Simulation summary

formula & symmetry & functional & photovoltaic efficiency limit of a 0.5 μm film from direct optical transitions [%] \\
\hline
In2UBr6 & P21/c & r2SCAN+U shifted to the HSE06 gap & 9.2 \\
AmTaF7 & P21/m & r2SCAN shifted to the HSE06 gap & 15.6 \\
Rb$_{2}$RhF$_{8}$ & C2/m & r2SCAN shifted to the HSE06 gap & 5.3 \\
C12H12CdO6 & C2/c & r2SCAN+rVV10 shifted to the HSE06 gap & 1.9 \\
C$_{17}$H$_{15}$BF$_{2}$N$_{2}$O$_{2}$ & P-1 & r2SCAN+rVV10 shifted to the HSE06 gap & 9.2 \\
trigonal CsHgAl₂I₈ & P3̄ & r2SCAN+rVV10 shifted to the HSE06 gap & 5.9 \\